Relaxed structures from a DFT study of these cases:
- a Si dangling bond (backed by three O) with B in place of the Si near the interface of SiO2 on Si(001) (model 2)
- a Si dangling bond (backed by three O) near the interface of SiO2 on Si(001) (model 2)

They can include metastable forms and reference structures, such as a clean host or a free molecule. Learned potentials proposed many of the starting structures, and made any amorphous part.

A periodic cell (BH5O84Si166, charge -2), relaxed in r2SCAN:
256
Lattice="12.1738 0 0 0 12.1738 0 0.0833 -0.0539 29.9199" pbc="T T T"
H 12.095 8.167 0.045
Si 9.058 6.938 0.213
O 7.85 7.94 0.645
Si 7.022 10.746 0.553
Si 4.097 5.239 0.676
Si 0.924 0.405 0.833
O 8.57 5.562 0.912
H 3.51 1.238 1.085
Si 10.056 3.009 1.078
O 3.849 6.792 1.054
Si 11.151 7.744 1.096
O 2.038 11.417 1.134
Si 4.898 1.755 1.219
Si 0.015 4.089 1.226
Si 10.904 11.635 1.257
Si 7.315 8.835 1.944
O 2.982 9.097 1.866
Si 6.135 0.051 2.221
Si 8.729 4.584 2.229
Si 1.132 2.328 2.304
Si 4.728 3.752 2.374
Si 3.536 7.651 2.415
Si 9.911 1.152 2.468
Si 12.052 6.062 2.465
Si 10.985 9.65 2.462
Si 2.507 10.558 2.452
Si 6.736 4.267 3.529
Si 5.586 8 3.499
Si 7.925 0.659 3.632
Si 9.023 9.181 3.618
Si 4.341 11.495 3.617
Si 2.956 2.994 3.69
Si 1.796 6.673 3.707
Si 10.261 5.458 3.812
Si 0.631 10.216 3.826
Si 11.633 1.81 3.873
Si 6.12 6.122 4.881
Si 3.676 1.159 4.982
Si 7.303 2.477 4.982
Si 9.646 7.346 5.044
Si 4.936 9.709 5.01
Si 8.491 10.99 5.011
Si 2.391 4.834 5.052
Si 0.044 12.102 5.131
Si 10.958 3.658 5.155
Si 1.216 8.428 5.173
Si 4.289 5.481 6.307
Si 1.888 0.56 6.422
Si 5.486 1.828 6.354
Si 9.104 3.029 6.426
Si 7.855 6.696 6.391
Si 11.502 7.88 6.447
Si 3.101 9.094 6.402
Si 6.703 10.358 6.399
Si 10.332 11.534 6.408
Si 0.61 4.265 6.484
Si 6.099 0.008 7.742
Si 4.878 3.661 7.72
Si 3.678 7.267 7.747
Si 9.736 1.194 7.761
Si 1.247 2.395 7.772
Si 8.501 4.871 7.762
Si 12.148 6.085 7.822
Si 7.282 8.527 7.759
Si 10.942 9.725 7.784
Si 2.478 10.917 7.776
Si 7.922 0.577 9.115
Si 11.579 1.777 9.119
Si 3.068 3.037 9.117
Si 6.686 4.247 9.127
Si 1.839 6.714 9.127
Si 5.468 7.915 9.127
Si 9.109 9.116 9.122
Si 0.62 10.332 9.119
Si 4.292 11.569 9.12
Si 10.319 5.457 9.152
Si 3.666 1.203 10.491
Si 7.29 2.386 10.466
Si 10.942 3.6 10.469
Si 2.451 4.873 10.461
Si 6.097 6.098 10.474
Si 9.73 7.314 10.492
Si 1.226 8.535 10.512
Si 4.877 9.753 10.484
Si 8.529 10.944 10.493
Si 12.193 12.133 10.516
Si 9.118 2.96 11.817
Si 0.603 4.253 11.789
Si 4.279 5.481 11.825
Si 6.699 10.365 11.845
Si 1.858 0.561 11.874
Si 5.482 1.792 11.868
Si 7.913 6.728 11.851
Si 11.546 7.938 11.86
Si 3.052 9.18 11.86
Si 10.362 11.504 11.874
Si 1.256 2.443 13.132
Si 8.506 4.824 13.095
Si 12.12 6.069 13.134
Si 3.694 7.334 13.149
Si 9.711 1.136 13.213
Si 4.909 3.66 13.188
Si 7.353 8.597 13.221
Si 10.983 9.717 13.322
Si 2.44 10.939 13.336
Si 6.035 12.124 13.267
Si 11.603 1.806 14.444
Si 1.803 6.735 14.384
Si 3.081 3.04 14.505
Si 6.746 4.275 14.538
Si 10.269 5.425 14.474
Si 5.523 7.956 14.522
Si 7.869 0.518 14.604
Si 9.147 9.145 14.7
Si 0.615 10.338 14.752
Si 4.266 11.496 14.752
Si 2.526 4.974 15.703
Si 10.957 3.596 15.794
Si 6.353 6.205 15.828
Si 7.401 2.446 15.855
Si 9.404 7.102 15.883
Si 12.176 0.139 15.986
Si 3.667 1.28 15.958
Si 1.166 8.351 15.976
Si 4.87 9.576 16.124
Si 8.494 10.968 16.139
O 7.868 6.656 16.463
Si 0.587 4.499 16.961
Si 4.216 6.03 17.025
Si 11.48 7.305 17.126
Si 10.128 0.24 17.197
Si 5.556 1.999 17.183
Si 9.356 2.556 17.189
Si 1.795 0.923 17.34
Si 3.223 8.221 17.28
O 12.119 5.876 17.628
Si 6.759 9.973 17.554
O 5.275 3.32 18.096
O 6.041 0.871 18.245
H 2.156 11.98 18.254
Si 1.435 3.01 18.512
O 11.313 8.129 18.52
O 9.152 3.264 18.691
Si 4.24 4.408 18.699
O 3.007 8.534 18.895
Si 6.094 11.649 19.037
O 2.855 3.628 19.067
O 9.857 10.177 19.265
Si 7.276 8.412 19.358
Si 10.466 11.671 19.363
O 6.255 7.134 19.507
O 8.825 7.846 19.464
Si 10.23 8.651 19.572
O 4.628 11.405 19.702
O 0.441 2.892 19.8
O 12.006 11.677 19.917
O 4.867 4.937 20.1
O 7.238 11.821 20.202
Si 8.9 3.137 20.287
B 8.203 0.584 20.412
O 9.537 0.253 20.468
Si 2.953 8.335 20.497
O 7.877 1.897 20.559
Si 5.38 6.364 20.648
H 7.042 9.229 20.575
O 2.328 0.011 20.794
O 10.305 2.908 21.05
O 8.194 4.431 20.967
O 4.075 7.269 21.006
O 1.456 7.919 20.953
O 10.981 8.642 20.996
Si 3.675 11.282 20.991
Si 11.895 2.736 21.226
O 3.267 9.742 21.213
Si 0.752 12.091 21.194
Si 12.211 7.895 21.728
O 0.176 1.296 21.808
O 11.742 6.352 21.802
O 6.314 5.994 21.934
O 0.173 3.836 22.308
Si 7.316 4.764 22.298
O 0.682 10.961 22.324
O 4.532 11.732 22.275
O 6.533 3.413 22.753
Si 12.028 5.27 22.953
O 0.127 8.607 23.195
O 8.246 5.187 23.565
Si 12.228 10.184 23.575
O 1.156 5.79 23.735
Si 4.578 0.016 23.812
O 4.934 1.583 23.809
O 10.713 10.726 23.784
O 10.814 5.282 24.004
Si 6.107 2.635 24.107
O 3.121 11.917 24.46
Si 9.424 4.77 24.604
O 9.561 3.158 24.729
O 5.696 11.401 24.656
O 7.346 1.829 24.79
O 8.197 10.643 24.757
O 0.953 10.473 24.899
O 3.251 5.192 25.007
O 5.608 6.351 24.964
O 6.317 8.878 24.954
Si 9.724 11.078 25.018
O 5.527 3.742 25.122
O 9.676 0.521 25.221
Si 1.669 5.394 25.2
Si 8.839 1.896 25.432
Si 6.725 10.39 25.358
Si 4.755 5.09 25.515
Si 2.373 10.963 25.52
O 0.986 3.969 25.609
Si 6.049 7.601 25.89
O 3.307 9.693 25.889
O 9.191 5.448 26.059
O 1.312 6.615 26.207
O 10.295 10.151 26.212
O 2.924 2.463 26.57
O 7.387 7.246 26.721
O 0.461 1.546 26.809
Si 1.383 2.904 26.777
O 4.859 7.906 26.939
O 2.143 11.733 26.917
O 8.754 2.208 27.009
O 6.685 10.526 26.986
O 4.724 5.165 27.128
H 3.626 2.635 27.207
Si 8.278 6.016 27.275
Si 3.734 8.997 27.3
O 12.024 8.499 27.484
Si 1.097 7.426 27.6
Si 11.115 9.863 27.568
Si 0.888 0.225 27.684
O 7.296 4.81 27.753
O 11.981 11.21 27.83
O 2.429 8.297 27.946
O 5.425 2.915 28.08
O 1.128 3.69 28.145
O 5.52 0.297 28.245
Si 5.765 4.506 28.165
O 4.423 10.064 28.313
Si 5.848 10.869 28.37
O 9.263 0.136 28.486
Si 8.873 1.708 28.532
O 9.156 6.578 28.515
O 0.914 6.271 28.732
O 9.991 9.776 28.751
Si 5.861 1.671 29.048
O 1.248 0.742 29.173
O 7.456 1.835 29.291
Si 1.304 4.778 29.312
O 9.891 2.634 29.375
O 5.489 5.125 29.619
Si 9.383 11.084 29.591
O 2.884 4.718 29.729

A periodic cell (BH5O84Si166), relaxed in r2SCAN:
256
Lattice="12.1738 0 0 0 12.1738 0 0.0833 -0.0539 29.9199" pbc="T T T"
H 12.126 8.182 0.059
Si 9.07 6.948 0.201
Si 7.025 10.745 0.544
Si 4.107 5.244 0.668
O 7.853 7.931 0.656
Si 0.926 0.404 0.825
O 8.605 5.573 0.92
H 3.521 1.228 1.119
Si 10.058 3.004 1.082
O 3.859 6.795 1.056
Si 11.164 7.753 1.089
O 2.039 11.419 1.142
Si 4.906 1.756 1.22
Si 0.021 4.092 1.22
Si 10.903 11.638 1.26
Si 7.315 8.837 1.935
O 2.982 9.097 1.884
Si 6.143 0.051 2.213
Si 8.732 4.588 2.224
Si 1.129 2.331 2.301
Si 4.732 3.755 2.371
Si 3.537 7.647 2.412
Si 9.915 1.149 2.478
Si 12.052 6.064 2.461
Si 10.989 9.65 2.466
Si 2.509 10.561 2.454
Si 6.736 4.27 3.53
Si 5.585 7.996 3.503
Si 7.925 0.66 3.635
Si 9.027 9.183 3.619
Si 4.349 11.493 3.614
Si 2.953 3.002 3.681
Si 1.792 6.673 3.703
Si 10.269 5.455 3.817
Si 0.632 10.22 3.828
Si 11.64 1.81 3.875
Si 6.127 6.123 4.893
Si 3.674 1.16 4.976
Si 7.305 2.477 4.989
Si 9.635 7.346 5.043
Si 4.936 9.71 5.014
Si 8.488 10.991 5.015
Si 2.388 4.836 5.051
Si 0.044 12.104 5.128
Si 10.967 3.654 5.157
Si 1.219 8.427 5.167
Si 5.484 1.827 6.349
Si 4.288 5.477 6.306
Si 1.89 0.561 6.418
Si 9.108 3.032 6.425
Si 7.853 6.7 6.402
Si 11.498 7.884 6.431
Si 3.101 9.091 6.402
Si 6.701 10.357 6.403
Si 10.331 11.537 6.403
Si 0.613 4.268 6.484
Si 6.094 0.009 7.738
Si 4.879 3.657 7.715
Si 3.679 7.269 7.744
Si 9.735 1.191 7.761
Si 1.248 2.397 7.771
Si 8.496 4.871 7.764
Si 12.14 6.086 7.817
Si 7.278 8.528 7.766
Si 10.935 9.726 7.78
Si 2.481 10.917 7.774
Si 7.918 0.582 9.112
Si 11.582 1.777 9.117
Si 3.065 3.038 9.116
Si 6.684 4.247 9.125
Si 1.832 6.713 9.119
Si 5.464 7.914 9.13
Si 9.106 9.118 9.124
Si 0.619 10.329 9.114
Si 4.29 11.57 9.12
Si 10.316 5.459 9.153
Si 3.667 1.204 10.491
Si 7.286 2.389 10.467
Si 10.942 3.598 10.463
Si 2.442 4.876 10.458
Si 6.097 6.096 10.476
Si 9.724 7.315 10.489
Si 1.224 8.532 10.506
Si 4.87 9.754 10.488
Si 8.525 10.944 10.491
Si 12.194 12.132 10.509
Si 9.116 2.959 11.814
Si 0.599 4.253 11.785
Si 4.273 5.484 11.821
Si 7.909 6.727 11.849
Si 6.694 10.367 11.842
Si 1.858 0.566 11.873
Si 5.481 1.793 11.868
Si 11.543 7.934 11.853
Si 3.046 9.182 11.863
Si 10.363 11.503 11.87
Si 1.249 2.446 13.133
Si 8.501 4.824 13.092
Si 12.119 6.068 13.134
Si 3.686 7.336 13.148
Si 9.713 1.136 13.212
Si 4.902 3.658 13.18
Si 7.346 8.595 13.216
Si 10.979 9.719 13.319
Si 2.435 10.941 13.341
Si 6.033 12.127 13.262
Si 11.602 1.802 14.447
Si 1.797 6.738 14.383
Si 3.075 3.043 14.5
Si 6.743 4.268 14.53
Si 10.268 5.42 14.472
Si 5.517 7.963 14.519
Si 7.869 0.517 14.597
Si 9.133 9.155 14.694
Si 4.267 11.501 14.749
Si 0.607 10.34 14.754
Si 2.531 4.982 15.7
Si 10.967 3.595 15.793
Si 6.349 6.202 15.82
Si 7.404 2.444 15.853
Si 9.398 7.109 15.871
Si 12.171 0.141 15.991
Si 3.662 1.284 15.955
Si 1.157 8.351 15.976
Si 4.864 9.579 16.127
Si 8.486 10.969 16.142
O 7.865 6.653 16.44
Si 0.598 4.495 16.967
Si 4.213 6.034 17.033
Si 11.476 7.303 17.134
Si 10.127 0.234 17.204
Si 5.557 1.999 17.182
Si 9.359 2.561 17.195
Si 1.793 0.917 17.342
Si 3.212 8.228 17.292
O 12.113 5.87 17.616
Si 6.753 9.974 17.56
O 5.285 3.336 18.068
O 6.033 0.866 18.235
H 2.156 11.96 18.236
Si 1.439 3.001 18.523
O 11.308 8.127 18.519
O 9.151 3.27 18.685
Si 4.246 4.403 18.703
O 3.01 8.537 18.899
Si 6.084 11.651 19.044
O 2.867 3.611 19.055
O 9.849 10.17 19.255
O 8.821 7.838 19.447
Si 7.273 8.403 19.362
Si 10.46 11.661 19.377
O 6.243 7.136 19.503
Si 10.223 8.646 19.577
O 4.619 11.405 19.696
O 0.441 2.891 19.798
O 12.001 11.672 19.914
O 4.874 4.933 20.096
O 7.232 11.822 20.198
Si 8.898 3.14 20.287
B 8.197 0.586 20.411
O 9.529 0.247 20.473
O 7.873 1.898 20.54
Si 2.95 8.335 20.507
H 7.048 9.234 20.57
Si 5.377 6.361 20.655
O 2.321 0.002 20.783
O 1.447 7.932 20.946
O 10.305 2.9 21.037
O 8.194 4.433 20.966
O 4.065 7.257 21.003
O 10.971 8.637 20.997
Si 3.672 11.283 20.996
Si 11.894 2.732 21.23
O 3.279 9.739 21.218
Si 0.749 12.084 21.195
Si 12.206 7.894 21.732
O 0.172 1.29 21.802
O 11.749 6.348 21.797
O 6.315 5.995 21.933
O 0.172 3.833 22.306
Si 7.319 4.764 22.303
O 0.68 10.953 22.322
O 4.531 11.745 22.271
O 6.536 3.414 22.755
Si 12.033 5.269 22.952
O 0.12 8.604 23.197
O 8.25 5.19 23.566
Si 12.226 10.181 23.579
O 1.163 5.784 23.732
Si 4.576 0.021 23.813
O 4.933 1.588 23.815
O 10.714 10.729 23.79
O 10.819 5.283 24.002
Si 6.108 2.637 24.111
O 3.119 11.914 24.457
Si 9.43 4.773 24.603
O 9.563 3.162 24.735
O 5.694 11.404 24.655
O 7.347 1.83 24.794
O 8.199 10.648 24.764
O 0.954 10.466 24.901
O 3.253 5.188 25.02
O 5.61 6.355 24.964
O 6.319 8.883 24.957
Si 9.726 11.083 25.023
O 5.533 3.744 25.129
O 9.679 0.525 25.233
Si 1.669 5.391 25.199
Si 8.84 1.899 25.433
Si 6.725 10.394 25.356
Si 4.759 5.093 25.515
Si 2.375 10.96 25.517
O 0.985 3.967 25.613
Si 6.051 7.604 25.889
O 3.312 9.694 25.892
O 9.2 5.454 26.059
O 1.306 6.609 26.209
O 10.296 10.159 26.221
O 2.918 2.435 26.574
O 7.388 7.248 26.724
O 0.454 1.545 26.817
Si 1.383 2.898 26.772
O 4.864 7.906 26.945
O 2.141 11.728 26.917
O 8.749 2.214 27.015
O 6.682 10.533 26.989
O 4.734 5.168 27.132
H 3.632 2.653 27.183
Si 8.285 6.022 27.268
Si 3.734 8.992 27.299
O 12.023 8.496 27.495
Si 1.099 7.425 27.596
Si 11.121 9.862 27.569
Si 0.889 0.222 27.681
O 7.312 4.814 27.765
O 2.43 8.292 27.947
O 11.984 11.207 27.853
O 5.438 2.918 28.084
O 1.141 3.684 28.149
Si 5.778 4.51 28.161
O 5.508 0.293 28.264
O 4.42 10.055 28.325
Si 5.836 10.866 28.361
O 9.277 0.142 28.493
Si 8.87 1.711 28.531
O 9.164 6.587 28.513
O 0.918 6.272 28.739
O 9.997 9.773 28.761
Si 5.863 1.672 29.044
O 1.253 0.742 29.175
O 7.457 1.816 29.305
Si 1.312 4.78 29.301
O 9.878 2.64 29.39
O 5.5 5.122 29.622
Si 9.389 11.084 29.582
O 2.885 4.714 29.748

A periodic cell (BH5O84Si166), relaxed in HSE06:
256
Lattice="12.1738 0 0 0 12.1738 0 0.0833 -0.0539 29.9199" pbc="T T T"
H 12.103 8.161 0.076
Si 9.048 6.938 0.226
Si 7.029 10.74 0.559
Si 4.105 5.247 0.687
O 7.836 7.918 0.691
Si 0.925 0.399 0.847
O 8.599 5.564 0.95
Si 10.05 3.001 1.108
O 3.887 6.795 1.09
Si 11.144 7.744 1.111
H 3.523 1.221 1.171
Si 4.91 1.749 1.247
Si 0.009 4.091 1.242
O 2.041 11.424 1.173
Si 10.907 11.63 1.289
O 2.984 9.096 1.907
Si 7.31 8.837 1.96
Si 6.151 0.044 2.231
Si 1.125 2.332 2.313
Si 8.733 4.584 2.253
Si 4.738 3.753 2.384
Si 3.541 7.649 2.435
Si 9.919 1.144 2.499
Si 12.043 6.063 2.483
Si 10.989 9.641 2.488
Si 2.512 10.558 2.474
Si 5.586 8.003 3.526
Si 6.736 4.267 3.55
Si 9.026 9.184 3.637
Si 4.355 11.491 3.627
Si 7.928 0.657 3.652
Si 2.954 3 3.688
Si 1.79 6.673 3.714
Si 10.268 5.454 3.839
Si 0.633 10.215 3.843
Si 11.643 1.81 3.888
Si 6.129 6.124 4.905
Si 3.677 1.16 4.981
Si 7.306 2.474 5.002
Si 4.939 9.714 5.031
Si 8.49 10.991 5.029
Si 2.389 4.834 5.056
Si 9.634 7.347 5.056
Si 0.045 12.102 5.136
Si 10.969 3.652 5.17
Si 1.22 8.424 5.18
Si 4.289 5.476 6.31
Si 1.893 0.56 6.42
Si 5.484 1.827 6.355
Si 9.109 3.03 6.433
Si 7.853 6.7 6.412
Si 11.498 7.883 6.439
Si 3.102 9.091 6.41
Si 6.704 10.358 6.414
Si 10.334 11.535 6.41
Si 0.616 4.268 6.49
Si 6.095 0.011 7.742
Si 4.88 3.657 7.716
Si 3.68 7.268 7.745
Si 9.738 1.19 7.764
Si 1.251 2.396 7.771
Si 8.498 4.87 7.767
Si 12.141 6.086 7.82
Si 7.279 8.528 7.771
Si 10.937 9.725 7.784
Si 2.482 10.918 7.775
Si 7.92 0.582 9.11
Si 11.586 1.776 9.114
Si 3.068 3.038 9.113
Si 6.686 4.246 9.123
Si 1.834 6.714 9.117
Si 5.464 7.914 9.13
Si 9.108 9.118 9.124
Si 0.621 10.33 9.113
Si 4.291 11.571 9.118
Si 10.317 5.459 9.152
Si 3.669 1.204 10.486
Si 7.288 2.387 10.46
Si 10.944 3.597 10.455
Si 2.445 4.876 10.451
Si 6.099 6.097 10.47
Si 9.726 7.315 10.485
Si 1.227 8.532 10.501
Si 4.871 9.755 10.482
Si 8.527 10.945 10.486
Si 12.196 12.132 10.504
Si 9.119 2.956 11.802
Si 0.601 4.253 11.773
Si 4.276 5.485 11.811
Si 7.91 6.728 11.841
Si 11.545 7.936 11.845
Si 6.694 10.369 11.83
Si 1.861 0.565 11.864
Si 5.484 1.791 11.86
Si 3.048 9.184 11.854
Si 10.366 11.503 11.861
Si 1.25 2.446 13.117
Si 8.504 4.82 13.074
Si 12.121 6.067 13.119
Si 3.691 7.339 13.134
Si 9.714 1.134 13.198
Si 4.907 3.659 13.164
Si 7.348 8.6 13.199
Si 10.984 9.722 13.308
Si 2.438 10.942 13.33
Si 6.033 12.126 13.251
Si 11.604 1.802 14.427
Si 10.271 5.414 14.449
Si 1.799 6.741 14.361
Si 3.078 3.044 14.476
Si 6.749 4.264 14.51
Si 5.521 7.968 14.501
Si 7.873 0.513 14.579
Si 9.133 9.159 14.674
Si 0.611 10.343 14.741
Si 4.267 11.5 14.736
Si 2.537 4.985 15.669
Si 7.406 2.438 15.833
Si 10.971 3.593 15.771
Si 6.359 6.204 15.788
Si 9.4 7.109 15.836
Si 3.66 1.288 15.931
Si 12.175 0.147 15.972
Si 1.161 8.35 15.954
Si 4.868 9.578 16.112
Si 8.488 10.971 16.124
O 7.872 6.654 16.406
Si 0.604 4.5 16.934
Si 4.225 6.04 16.99
Si 11.476 7.302 17.099
Si 10.131 0.238 17.178
Si 5.554 2.001 17.156
Si 9.36 2.561 17.169
Si 1.792 0.939 17.321
Si 3.215 8.221 17.267
Si 6.754 9.985 17.545
O 12.108 5.869 17.571
O 5.295 3.351 18.02
O 6.001 0.871 18.22
H 2.153 11.991 18.225
Si 1.453 3.026 18.499
O 11.304 8.113 18.486
O 9.145 3.265 18.659
Si 4.265 4.417 18.663
O 3.004 8.496 18.877
O 2.887 3.63 19.01
Si 6.079 11.661 19.03
O 9.89 10.173 19.218
O 8.828 7.861 19.437
Si 7.284 8.425 19.355
Si 10.47 11.67 19.354
O 6.257 7.16 19.504
Si 10.24 8.648 19.552
O 4.628 11.399 19.698
O 0.479 2.941 19.79
O 12.007 11.709 19.896
O 4.894 4.945 20.052
O 7.23 11.834 20.175
Si 8.914 3.135 20.262
O 9.525 0.231 20.449
B 8.202 0.584 20.392
O 7.891 1.896 20.523
Si 2.953 8.312 20.486
Si 5.393 6.362 20.637
H 7.064 9.264 20.557
O 2.328 -0.013 20.772
O 1.458 7.905 20.941
O 10.33 2.884 20.983
O 8.222 4.419 20.965
O 4.076 7.247 20.989
O 10.995 8.635 20.966
Si 3.673 11.265 20.988
Si 11.915 2.758 21.206
O 3.274 9.722 21.182
Si 0.756 12.104 21.18
Si 12.216 7.899 21.723
O 0.213 1.324 21.776
O 11.739 6.365 21.821
O 6.328 5.976 21.909
O 0.146 3.853 22.302
Si 7.333 4.752 22.291
O 0.653 10.988 22.314
O 4.516 11.705 22.278
O 6.551 3.403 22.744
Si 12.016 5.279 22.968
O 0.131 8.631 23.173
O 8.25 5.179 23.563
Si 12.227 10.201 23.57
Si 4.59 0.004 23.81
O 4.958 1.566 23.784
O 1.145 5.779 23.755
O 10.713 10.728 23.806
O 10.805 5.287 24.018
Si 6.108 2.635 24.096
O 3.144 11.92 24.48
Si 9.417 4.777 24.616
O 5.712 11.39 24.646
O 7.341 1.853 24.811
O 9.558 3.17 24.765
O 8.205 10.627 24.792
O 0.967 10.483 24.881
O 3.232 5.202 25.038
O 5.595 6.351 24.968
O 6.319 8.872 24.978
Si 9.725 11.084 25.036
O 5.495 3.74 25.09
O 9.661 0.526 25.228
Si 1.651 5.394 25.222
Si 8.834 1.903 25.448
Si 6.726 10.383 25.37
Si 4.743 5.088 25.509
Si 2.374 10.972 25.524
O 0.974 3.973 25.646
Si 6.033 7.593 25.901
O 3.295 9.703 25.917
O 9.174 5.463 26.067
O 1.283 6.612 26.227
O 10.307 10.178 26.24
O 2.901 2.436 26.591
O 7.357 7.232 26.75
Si 1.373 2.904 26.802
O 0.44 1.557 26.858
O 4.838 7.897 26.942
O 2.122 11.743 26.915
O 8.753 2.194 27.034
O 6.665 10.536 26.999
O 4.737 5.145 27.124
H 3.616 2.637 27.2
Si 8.263 6.013 27.287
Si 3.722 8.988 27.312
O 12.017 8.504 27.516
Si 1.086 7.428 27.612
Si 11.12 9.871 27.59
Si 0.884 0.227 27.703
O 7.3 4.797 27.777
O 11.986 11.209 27.88
O 2.419 8.288 27.959
O 5.42 2.904 28.106
O 1.151 3.691 28.178
Si 5.766 4.494 28.166
O 5.487 0.278 28.296
O 4.423 10.033 28.343
Si 5.83 10.856 28.378
O 9.284 0.147 28.534
O 9.133 6.576 28.538
Si 8.863 1.708 28.553
O 0.904 6.277 28.756
O 9.997 9.781 28.778
Si 5.849 1.659 29.063
O 1.255 0.73 29.199
O 7.442 1.799 29.309
Si 1.3 4.791 29.327
O 9.851 2.646 29.42
O 5.476 5.113 29.619
Si 9.393 11.084 29.61
O 2.862 4.738 29.799
